Crystal, Functional, Remark, Result
gas-phase reaction Cu(C5Me5)2 → Cu(C5Me5) + C5Me5, a collision-limit estimate on ωB97M(2)//PBE0-D3(BJ), not checked against measurements; the functionals disagree widely, log₁₀ of the upper-bound high-pressure-limit rate coefficient in s⁻¹ at 200 °C -6.8; log₁₀ of the upper-bound high-pressure-limit rate coefficient in s⁻¹ at 300 °C -2.1; log₁₀ of the upper-bound high-pressure-limit rate coefficient in s⁻¹ at 400 °C 1.2
gas-phase reaction ZnCl(O2CH) → ZnCl + O2CH, a collision-limit estimate on ωB97M-V//PBE0-D3(BJ), not checked against measurements, log₁₀ of the upper-bound high-pressure-limit rate coefficient in s⁻¹ at 200 °C -29.1; log₁₀ of the upper-bound high-pressure-limit rate coefficient in s⁻¹ at 300 °C -20.8; log₁₀ of the upper-bound high-pressure-limit rate coefficient in s⁻¹ at 400 °C -14.9
gas-phase reaction GaH3(AsH3) → GaH3 + AsH3, a collision-limit estimate on ωB97M-V//PBE0-D3(BJ), not checked against measurements, log₁₀ of the upper-bound high-pressure-limit rate coefficient in s⁻¹ at 200 °C 12.2; log₁₀ of the upper-bound high-pressure-limit rate coefficient in s⁻¹ at 300 °C 12.8
gas-phase reaction Fe(C2H4)(CO)4 → Fe(CO)4 + C2H4, a collision-limit estimate on r2SCAN-D4//PBE0-D3(BJ), not checked against measurements; a ground state's spin is unsure, log₁₀ of the upper-bound high-pressure-limit rate coefficient in s⁻¹ at 200 °C 5.0; log₁₀ of the upper-bound high-pressure-limit rate coefficient in s⁻¹ at 300 °C 7.5; log₁₀ of the upper-bound high-pressure-limit rate coefficient in s⁻¹ at 400 °C 9.3
the gas-phase reaction MoCl4(NMe2) → MoCl4 + NMe2, a collision-limit estimate on r2SCAN-D4//PBE0-D3(BJ), not checked against measurements, log₁₀ of the upper-bound high-pressure-limit rate coefficient in s⁻¹ at 200 °C -0.6; log₁₀ of the upper-bound high-pressure-limit rate coefficient in s⁻¹ at 300 °C 2.7; log₁₀ of the upper-bound high-pressure-limit rate coefficient in s⁻¹ at 400 °C 5.0
gas-phase reaction [GaMe2(SMe)]2 → 2 GaMe2(SMe), a collision-limit estimate on CCSD(T)//PBE0-D3(BJ), not checked against measurements, log₁₀ of the upper-bound high-pressure-limit rate coefficient in s⁻¹ at 200 °C 4.5; log₁₀ of the upper-bound high-pressure-limit rate coefficient in s⁻¹ at 300 °C 7.1; log₁₀ of the upper-bound high-pressure-limit rate coefficient in s⁻¹ at 400 °C 8.9
gas-phase reaction GeMe(NMe2)3 → Ge(NMe2)3 + Me, a collision-limit estimate on ωB97M(2)//PBE0-D3(BJ), not checked against measurements, log₁₀ of the upper-bound high-pressure-limit rate coefficient in s⁻¹ at 200 °C -17.4; log₁₀ of the upper-bound high-pressure-limit rate coefficient in s⁻¹ at 300 °C -11.1; log₁₀ of the upper-bound high-pressure-limit rate coefficient in s⁻¹ at 400 °C -6.7
gas-phase reaction ZrH4 → ZrH3 + H, a collision-limit estimate on ωB97M-V//PBE0-D3(BJ), not checked against measurements, log₁₀ of the upper-bound high-pressure-limit rate coefficient in s⁻¹ at 200 °C -16.4; log₁₀ of the upper-bound high-pressure-limit rate coefficient in s⁻¹ at 300 °C -10.5; log₁₀ of the upper-bound high-pressure-limit rate coefficient in s⁻¹ at 400 °C -6.4
gas-phase reaction YCl3(NMe3) → YCl3 + NMe3, a collision-limit estimate on PBE0-D3(BJ), not checked against measurements, log₁₀ of the upper-bound high-pressure-limit rate coefficient in s⁻¹ at 200 °C 0.3; log₁₀ of the upper-bound high-pressure-limit rate coefficient in s⁻¹ at 300 °C 3.5; log₁₀ of the upper-bound high-pressure-limit rate coefficient in s⁻¹ at 400 °C 5.7
gas-phase reaction ZnCl2(PH3) → ZnCl2 + PH3, a collision-limit estimate on CCSD(T)//PBE0-D3(BJ), not checked against measurements, log₁₀ of the upper-bound high-pressure-limit rate coefficient in s⁻¹ at 200 °C 11.1; log₁₀ of the upper-bound high-pressure-limit rate coefficient in s⁻¹ at 300 °C 11.9; log₁₀ of the upper-bound high-pressure-limit rate coefficient in s⁻¹ at 400 °C 12.4
gas-phase reaction Sb(nPr)Cl2 → SbCl2 + nPr, a collision-limit estimate on r2SCAN-D4//PBE0-D3(BJ), not checked against measurements, log₁₀ of the upper-bound high-pressure-limit rate coefficient in s⁻¹ at 200 °C -3.9; log₁₀ of the upper-bound high-pressure-limit rate coefficient in s⁻¹ at 300 °C 0.2; log₁₀ of the upper-bound high-pressure-limit rate coefficient in s⁻¹ at 400 °C 3.1
the gas-phase reaction SiCl4 → SiCl3 + Cl, a collision-limit estimate on ωB97M-V//PBE0-D3(BJ), not checked against measurements, log₁₀ of the upper-bound high-pressure-limit rate coefficient in s⁻¹ at 200 °C -33.1; log₁₀ of the upper-bound high-pressure-limit rate coefficient in s⁻¹ at 300 °C -24.3; log₁₀ of the upper-bound high-pressure-limit rate coefficient in s⁻¹ at 400 °C -18.0
gas-phase reaction Zr(OiPr)4 → Zr(OiPr)3 + OiPr, a collision-limit estimate on ωB97M(2)//PBE0-D3(BJ), not checked against measurements, log₁₀ of the upper-bound high-pressure-limit rate coefficient in s⁻¹ at 200 °C -32.7; log₁₀ of the upper-bound high-pressure-limit rate coefficient in s⁻¹ at 300 °C -23.4; log₁₀ of the upper-bound high-pressure-limit rate coefficient in s⁻¹ at 400 °C -16.8
gas-phase reaction InMe2Br → InMe2 + Br, a collision-limit estimate on CCSD(T)//PBE0-D3(BJ), not checked against measurements, log₁₀ of the upper-bound high-pressure-limit rate coefficient in s⁻¹ at 200 °C -23.9; log₁₀ of the upper-bound high-pressure-limit rate coefficient in s⁻¹ at 300 °C -16.8; log₁₀ of the upper-bound high-pressure-limit rate coefficient in s⁻¹ at 400 °C -11.8
gas-phase reaction Pt(CO)4 → Pt(CO)3 + CO, a collision-limit estimate on PBE0-D3(BJ), not checked against measurements; at the collision or kT/h limit, log₁₀ of the upper-bound high-pressure-limit rate coefficient in s⁻¹ at 400 °C 13.1
gas-phase reaction ZnMe(nPr) → ZnMe + nPr, a collision-limit estimate on PBE0-D3(BJ), not checked against measurements, log₁₀ of the upper-bound high-pressure-limit rate coefficient in s⁻¹ at 200 °C -11.4; log₁₀ of the upper-bound high-pressure-limit rate coefficient in s⁻¹ at 300 °C -6.2; log₁₀ of the upper-bound high-pressure-limit rate coefficient in s⁻¹ at 400 °C -2.5